Compound	Symmetry	Case	Functional	Remark	Result
cubic silver (Ag)	Fm-3m, cubic	free-standing [111] nanowire (d = 0.98 nm), 31-atom repeat unit	r²SCAN	this method missed its lab check on elements' work functions	work function 4.01 eV
an adlayer of IrCp on Si-terminated IrSi(011) (axes b < a < c)	-	1.57 nm² cell	rev-vdW-DF2	-	work function (4.4 per nm²) 3.68 eV; mean Bader charge per adsorbate (4.4 per nm²) -0.51 e
clean Ru(0001) surface after uptake of 4.0 S atoms/nm²	-	0.76 nm² supercell	r²SCAN+rVV10	this method missed its lab check on level shifts	work function 5.17 eV; change in work function from the unmodified surface 0.09 eV
pristine TiN(100)	-	inhibitor layer of benzenethiol (bound by PhSH → C6H5S* + ½ H2), inhibitor coverage 0.6 nm⁻² (molecules), 1.78 nm² cell	r²SCAN+rVV10	-	work function 3.15 eV
clean Cu(110) surface after uptake of 1.4 F atoms/nm²	-	0.72 nm² supercell	r²SCAN+rVV10	this method missed its lab check on level shifts	work function 5.04 eV; change in work function from the unmodified surface 0.50 eV
adsorbed N(CH3)2 on the Al-terminated (001) surface of θ-CuAl2	-	supercell area of 1.46 nm²	rev-vdW-DF2	the surface itself rearranges	work function (4.8 per nm²) 2.85 eV; mean Bader charge per adsorbate (4.8 per nm²) -0.89 e; work function (5.5 per nm²) 3.11 eV; mean Bader charge per adsorbate (5.5 per nm²) -0.86 e
cubic cobalt monosilicide (CoSi)	P2_13, cubic	freestanding 1.1 nm thick membrane with (100) surface orientation, made, 20-atomic-layer slab, both surfaces Co/Si-terminated and cut 0.87 Å above the next Co/Si layer, ordered O adlayer on the top surface at 5.2 atoms/nm²	PBEsol on rescaled r²SCAN geometries	this method missed its lab check on elements' work functions	work function (mean of the top and bottom faces) 4.96 eV
adsorbed AlF on the (111) surface of rhodium	-	supercell area of 1.01 nm²	rev-vdW-DF2	lies above a mixture of thinner and denser layers in rev-vdW-DF2	work function (4.0 per nm²) 4.83 eV; mean Bader charge per adsorbate (4.0 per nm²) 1.19 e; work function (6.0 per nm²) 5.59 eV; mean Bader charge per adsorbate (6.0 per nm²) 1.19 e; work function (9.9 per nm²) 4.93 eV; mean Bader charge per adsorbate (9.9 per nm²) 1.18 e
NiAl (110) surface, bare before adsorption, with 1.1 × 10¹⁴ Br atoms/cm² adsorbed	-	0.92 nm² supercell	rev-vdW-DF2//r²SCAN+rVV10	r2SCAN+rVV10 missed its lab check on level shifts	work function 4.79 eV; change in work function from the unmodified surface -0.10 eV
cubic Mo3Al	Pm-3n, cubic	freestanding 0.93 nm thick membrane with (100) surface orientation, made, 7 atomic planes, Al/Mo termination top and bottom	PBEsol on rescaled r²SCAN geometries	this method missed its lab check on elements' work functions	work function 4.75 eV
W	Im-3m	free-standing 0.48 nm thick (100) film, 3 atomic layers	PBEsol on rescaled r²SCAN geometries	this method missed its lab check on elements' work functions	work function 4.22 eV
cubic niobium (Nb)	Im-3m, cubic	free-standing [111] nanowire (d = 0.49 nm), 3-atom repeat unit	PBEsol on rescaled r²SCAN geometries	this method missed its lab check on elements' work functions	work function 3.96 eV
adlayer of chlorine atoms on the Ni/Si-terminated NiSi(010) slab (bulk lattice parameters b < a < c)	-	supercell area of 1.16 nm²	rev-vdW-DF2	-	work function (6.9 per nm²) 5.54 eV; mean Bader charge per adsorbate (6.9 per nm²) -0.66 e; work function (8.7 per nm²) 5.66 eV; mean Bader charge per adsorbate (8.7 per nm²) -0.61 e; work function (10.4 per nm²) 5.74 eV; mean Bader charge per adsorbate (10.4 per nm²) -0.59 e
tetragonal dimolybdenum nitride (Mo2N)	I4_1/amd, tetragonal	freestanding 0.64 nm thick membrane with (100) surface orientation, made, 3-layer slab	PBEsol on rescaled r²SCAN geometries	this method missed its lab check on elements' work functions	work function 4.07 eV
bare Mo(110) surface	-	full inhibitor layer of benzaldehyde (bound by benzaldehyde → C7H5O* + ½ H2), inhibitor coverage 2.0 nm⁻² (molecules), 1.54 nm² cell	r²SCAN+rVV10	-	work function 3.79 eV
Ir	Fm-3m	free-standing 3.11 nm thick (111) film, 14 atomic layers, with 7.8 O atoms/nm² adsorbed in an ordered layer on the top face	r²SCAN	this method missed its lab check on elements' work functions	work function (mean of the top and bottom faces) 5.82 eV
pseudomorphic Ru overlayer on Ir(100)	-	2 ML	r²SCAN+rVV10	-	work function 4.97 eV; shortest distance from the first layer to substrate Ir 2.74 Å; Bader charge per atom of the first layer 0.20 e; magnitude of the top layer's Hirshfeld spin moment per atom 0.00 μB; top layer's d-band centre relative to the Fermi level -1.44 eV
cubic rhodium aluminide (RhAl)	Pm-3m, cubic	freestanding 0.63 nm thick membrane with (110) surface orientation, made, 3 atomic layers thick, top surface covered by an ordered fluorine overlayer at 8 atoms nm⁻²	PBEsol on rescaled r²SCAN geometries	this method missed its lab check on elements' work functions	work function (mean of the top and bottom faces) 5.79 eV
CH on CoSi2(110) with mixed Co/Si termination	-	supercell area of 1.21 nm²	rev-vdW-DF2	-	work function (0.8 per nm²) 4.89 eV; mean Bader charge per adsorbate (0.8 per nm²) -1.61 e; work function (2.5 per nm²) 4.61 eV; mean Bader charge per adsorbate (2.5 per nm²) -1.60 e; work function (4.9 per nm²) 4.25 eV; mean Bader charge per adsorbate (4.9 per nm²) -1.60 e
bare Pt(110) surface	-	0.87 nm² supercell	r²SCAN+rVV10	its electronic state is in doubt; r2SCAN+rVV10's magnetism here may be an artefact	work function 5.34 eV
initially bare cubic TaN(100), after adsorbing 7.8 F per nm²	-	0.77 nm² cell	rev-vdW-DF2//r²SCAN+rVV10	r2SCAN+rVV10's magnetism here may be an artefact; the starting surface has a lower form	work function 6.45 eV; change in work function from the unmodified surface 2.94 eV
tetragonal tantalum arsenide (TaAs)	I4_1md, tetragonal	freestanding 0.52 nm thick membrane with (100) surface orientation, made, 3-layer slab	PBEsol on rescaled r²SCAN geometries	this method missed its lab check on elements' work functions	work function 4.71 eV
pseudomorphic Al on TiN(111), θ_O = 1 ML on the sites of the next N plane	-	1 ML coverage	r²SCAN+rVV10	an idealized termination	work function 3.42 eV; shortest distance from the first layer to substrate O 1.83 Å; Bader charge per atom of the first layer 0.59 e; magnitude of the top layer's Hirshfeld spin moment per atom 0.00 μB
NH2 on Al3Sc(111) with mixed Al/Sc termination	-	supercell area of 1.16 nm²	rev-vdW-DF2	the surface itself rearranges; at best metastable in rev-vdW-DF2	work function (13.8 per nm²) 2.25 eV; mean Bader charge per adsorbate (13.8 per nm²) -0.85 e